Calculations on ordered ZrS0.2Se1.8 (space group Cm) with r2SCAN+D3(BJ) yield an average distance between Zr and its 6 nearest neighbours of 2.677 Å.